{"formula": "SrCu3O4", "sg": "#65", "xc": "PBEsol+U", "remark": "doubtful", "magnetization M [Bohr magnetons per atom]": 0.12}